Fm-3m PrH2(110) on R-3c LaAlO3(10-14) was studied in r2SCAN+rVV10 with HSE06 band edges (remark: this method failed a lab check: a barrier's change between two metals on one substrate; 4f levels left out), where its electron barrier equals 0.67 eV and its hole barrier equals 4.57 eV. Within r2SCAN+rVV10 with HSE06 band edges, P-6m2 NbN(10-10) on Fm-3m CaS(100) (remark: this method failed a lab check: a barrier's change between two metals on one substrate) is found to have an electron barrier of 3.01 eV and a hole barrier of 0.39 eV. AlN(10-10) covered by Ru was studied in r2SCAN with HSE06 band edges (remark: this method failed its lab check), where its electron barrier equals 3.04 eV and its hole barrier equals 2.57 eV. Within r2SCAN+rVV10 with HSE06 band edges, PrN(100) [Fm-3m] contacted by Pd(100) [Fm-3m] (remark: this method failed a lab check: a barrier's change between two metals on one substrate; 4f levels left out) is found to have an electron barrier of -0.04 eV and a hole barrier of 0.46 eV. Within r2SCAN+rVV10 with HSE06 band edges, monolayer PtSe2 on IrTe2 (remark: this method failed a lab check: a barrier's change between two contacts, against spectra) is found to have an electron barrier of 0.792 eV and a hole barrier of 0.95 eV. Y2Au on Si(110) was studied in r2SCAN with HSE06 band edges (remark: this method failed its lab check), where its electron barrier equals 0.37 eV and its hole barrier equals 0.75 eV. SnSe(010) [Cmcm] contacted by W(110) [Im-3m] was studied in r2SCAN+rVV10 with HSE06 band edges (remark: this method failed a lab check: a barrier's change between two metals on one substrate), where its electron barrier equals 0.51 eV and its hole barrier equals -0.02 eV. Within r2SCAN+rVV10 with HSE06 band edges, ML PdSe2 contacted by ZrTe2 (remark: this method failed a lab check: a barrier's change between two contacts, against spectra) is found to have an electron barrier of 1.273 eV and a hole barrier of 0.972 eV. Si(110) covered by Zr2Si, with segregated Au was studied in r2SCAN with HSE06 band edges (remark: this method failed its lab check), where its electron barrier equals 0.47 eV and its hole barrier equals 0.65 eV. Within r2SCAN+rVV10 with HSE06 band edges, K2SO4(100) [Pnma] contacted by PtCoO2(0001) [R-3m] (remark: this method failed a lab check: a barrier's change between two metals on one substrate) is found to have an electron barrier of 2.22 eV and a hole barrier of 5.36 eV. AlN(0001) covered by TiRh3 was studied in r2SCAN with HSE06 band edges (remark: this method failed its lab check), where its electron barrier equals 3.14 eV and its hole barrier equals 2.46 eV. Within r2SCAN with HSE06 band edges, Si(110) covered by C49-TiSi2, with segregated Ge (remark: this method failed its lab check) is found to have an electron barrier of 0.40 eV and a hole barrier of 0.71 eV. AlN(0001) covered by YIr2 was studied in r2SCAN with HSE06 band edges (remark: this method failed its lab check), where its electron barrier equals 2.99 eV and its hole barrier equals 2.62 eV. β-Ga2O3(010) covered by NbRh was studied in r2SCAN with HSE06 band edges (remark: this method failed its lab check), where its electron barrier equals 0.22 eV and its hole barrier equals 3.97 eV. LaOF(101) [P4/nmm] contacted by Hf5Si3(0001) [P63/mcm] was studied in r2SCAN+rVV10 with HSE06 band edges (remark: this method failed a lab check: a barrier's change between two metals on one substrate), where its electron barrier equals 2.42 eV and its hole barrier equals 3.97 eV. Within r2SCAN+rVV10 with HSE06 band edges, Cu2O(111) [Pn-3m] contacted by Ti2GaN(0001) [P63/mmc] (remark: this method failed a lab check: a barrier's change between two metals on one substrate) is found to have an electron barrier of 0.69 eV and a hole barrier of 1.26 eV. Within r2SCAN+rVV10 with HSE06 band edges, W(110) bonded to CdF2(110) (fluorite type) is found to have an electron barrier of -0.10 eV. CuSbS2(001) [Pnma] contacted by Ti(0001) [P63/mmc] was studied in r2SCAN+rVV10 with HSE06 band edges (remark: this method failed a lab check: a barrier's change between two metals on one substrate), where its electron barrier equals 0.50 eV and its hole barrier equals 1.14 eV. Within r2SCAN+rVV10 with HSE06 band edges, Fm-3m La(111) on Fm-3m Cs2SnCl6(111) (remark: this method failed a lab check: a barrier's change between two metals on one substrate) is found to have an electron barrier of -0.25 eV and a hole barrier of 4.16 eV. Within r2SCAN+rVV10 with HSE06 band edges, AlN(11-20) [P63mc] contacted by TiSb2(110) [I4/mcm] (remark: this method failed a lab check: a barrier's change between two metals on one substrate) is found to have an electron barrier of 2.64 eV and a hole barrier of 3.00 eV. Within r2SCAN+rVV10 with HSE06 band edges, Au(001) on Al2SiO5(001) (andalusite structure) is found to have an electron barrier of 4.03 eV. Within r2SCAN+rVV10 with HSE06 band edges, Fm-3m NiSi2(110) on P-4m2 InGaSb2(100) [zincblende (110)] (remark: this method failed a lab check: a barrier's change between two metals on one substrate) is found to have an electron barrier of 0.02 eV and a hole barrier of 0.09 eV. Cu2HgSiTe4(001) [I-42m] contacted by TiAl(001) [P4/mmm] was studied in r2SCAN+rVV10 with HSE06 band edges (remark: this method failed a lab check: a barrier's change between two metals on one substrate), where its electron barrier equals 0.22 eV and its hole barrier equals 0.47 eV. Within r2SCAN with hybrid band edges, an amorphous P0.5Sc0.5O1.22N0.52/4H-SiC stack (remark: a learned potential made the glass; this method failed a lab check: barrier for electrons) is found to have an electron barrier of 1.817 eV. Within r2SCAN+rVV10 with HSE06 band edges, Fm-3m DyH2(110) on Fd-3m Lu2Ti2O7(110) (remark: this method failed a lab check: a barrier's change between two metals on one substrate; 4f levels left out) is found to have an electron barrier of 0.40 eV and a hole barrier of 3.87 eV. HfSiO4(101) [I41/amd] contacted by Pd3Sn(110) [Pm-3m] was studied in r2SCAN+rVV10 with HSE06 band edges (remark: this method failed a lab check: a barrier's change between two metals on one substrate), where its electron barrier equals 4.16 eV and its hole barrier equals 3.13 eV. Within r2SCAN+rVV10 with HSE06 band edges, ML ZrNCl contacted by VSe2 (remark: this method failed a lab check: a barrier's change between two contacts, against spectra) is found to have an electron barrier of 0.624 eV and a hole barrier of 2.258 eV. Within r2SCAN+rVV10 with HSE06 band edges, MgBe2N2(0001) [P-3m1] contacted by TiTe2(0001) [P-3m1] (remark: this method failed a lab check: a barrier's change between two metals on one substrate) is found to have an electron barrier of 4.77 eV and a hole barrier of 0.66 eV. Within r2SCAN+rVV10 with HSE06 band edges, CaZnF4(001) [I41/a] contacted by Li(100) [Im-3m] (remark: this method failed a lab check: a barrier's change between two metals on one substrate) is found to have an electron barrier of 0.76 eV and a hole barrier of 7.07 eV. Within r2SCAN+rVV10 with HSE06 band edges, TeO2(110) [P41212] contacted by NiGe(101) [Pnma] (remark: this method failed a lab check: a barrier's change between two metals on one substrate) is found to have an electron barrier of 2.12 eV and a hole barrier of 2.01 eV. Within r2SCAN+rVV10 with HSE06 band edges, TiN(001) on BN(110) (zinc blende structure) is found to have an electron barrier of 1.75 eV. BP(110) covered by YSi was studied in r2SCAN with HSE06 band edges (remark: this method failed a lab check: a barrier's change between two contacts on one III–V crystal; this method failed a lab check: a barrier's change between two nitrides or other such compounds on Si or Ge), where its electron barrier equals 1.48 eV and its hole barrier equals 0.47 eV.